Simulation summary

| formula | space group | system | method | remark | result |
|---|---|---|---|---|---|
| dissociation of Mo(NH₃)I₃* into MoI₃* and NH₃* on Mo/N-terminated β-Mo₂N(001) | - | - | harmonic transition-state theory on rev-vdW-DF2 | this method missed its lab check on barriers; close to its periodic image, so may depend on the cell's size; no saddle, as the path falls straight to the products; further bonds break past the saddle | log10 of the forward rate constant in s⁻¹ at 200 °C 11.3; log10 of the forward rate constant in s⁻¹ at 300 °C 11.6; log10 of the forward rate constant in s⁻¹ at 400 °C 11.8 |
| amorphous In-Ga-Zn oxide (In:Ga:Zn = 3:1:1) | - | O atom (bonded to 3 In; 2.27 Å from the defect) at an O vacancy (charge +2; the missing O was bonded to 3 In and 1 Zn; nearest metals Zn at 2.1 Å, In at 2.3 Å, In at 2.4 Å, In at 2.6 Å and Ga at 3.8 Å) | r2SCAN meta-GGA | not checked against measurements; a learned potential made the glass; without the cell's charged background, about 0.2 eV higher per unit of positive charge; with the core hole its sign may differ | ΔEB(O 1s, initial state) with respect to the pristine-film O average 0.44 eV; initial-state contribution to the O 1s binding energy shift, referenced to the same atom with no defect present 0.73 eV |
| alpha-Al2O3 | R-3c | C on O's site next to Y on Al's site, charge 0, spin 1, about C1 symmetry, nucleus: O with 4 Al at 1.85 to 1.97 Å, 2.65 Å from the atom with the most spin | r²SCAN on HSE06 geometries | - | ¹⁷O quadrupole coupling constant 2.06 MHz; integrated spin magnetization in the atom's Voronoi volume 0.048 electrons |
| YAG (Y3Al5O12) | Ia-3d | interstitial Co | DD-RSH-CAM | this charge state isn't settled | dNN(Co–O) at q = +5 1.94 Å; dNN(Co–O) at q = +4 1.76 Å; dNN(Co–O) at q = +3 1.73 Å; dNN(Co–O) at q = +2 1.87 Å; dNN(Co–O) at q = +1 1.86 Å; dNN(Co–O) at q = 0 1.90 Å |
| monoclinic ZrO₂ | #14 | complex of a substitutional Ta impurity at the Zr site and a substitutional Sc impurity at the Zr site, charge -1, spin 1/2, about C1 symmetry, nucleus: Zr with 7 O at 2.05 to 2.28 Å, 3.45 Å from the atom with the most spin | DD-PBE0 on HSE06 geometries | not checked against measurements | CQ(⁹¹Zr) -23.1 MHz |
| a-In–Ga–Zn–O with cation ratio In:Ga:Zn = 2:3:1 | - | O atom (bonded to 1 In, 2 Ga and 1 Zn; to 1 In and 3 Ga without the defect; 2.59 Å from the defect) at an O vacancy with one H 3.9 Å away (charge -1; as H on metal; the missing O was bonded to 1 In, 2 Ga and 1 Zn; the metals nearest to the vacant site are Zn at 1.5 Å, Ga at 1.8 Å, Ga at 2.1 Å, Zn at 2.6 Å and In at 3.6 Å) | HSE06 on r²SCAN geometries | such values missed their lab check; a learned potential made the glass; metals trap two of the electrons, and in HSE06 such forms are almost never as stable as charge +1; the sign means little, as η is near 1 | ¹⁷O NMR quadrupolar coupling parameter C_Q 4.62 MHz |
| the reaction Cu(CF3C(O)CC(CF3)O)* → Cu* + CF3C(O)CC(CF3)O* on Al/Cu-terminated η2-CuAl(001) (axes b < c < a) | - | - | harmonic transition-state theory on r²SCAN+rVV10//rev-vdW-DF2 | the same calculation in rev-vdW-DF2 missed its lab check on barriers; an earlier saddle may be higher | log10 of the forward rate constant in s⁻¹ at 200 °C 10.0; log10 of the forward rate constant in s⁻¹ at 300 °C 10.4; log10 of the forward rate constant in s⁻¹ at 400 °C 10.7; log10 of the backward rate constant in site⁻¹ s⁻¹ at 300 °C and unit coverages 9.9 |
| α-cristobalite SiO₂(101) with a single-silanol density of 4.9 nm⁻² | - | band of the Si-O stretch of OH bonded to Si (2 modes per cell) at the reacting site before the step Mg-O-H* + Hf(NMe2)4 → Mg-O-Hf(NMe2)3* + HNMe2 (earlier: MgCp2 binds at O-H and loses Cp as CpH, then H2O replaces the grafted group's Cp with OH, releasing CpH), supercell cross-section 1.6 nm² | rev-vdW-DF2 | other bonds also changed, which the equation doesn't show | avg. bond length (stretching bonds) 1.653 Å |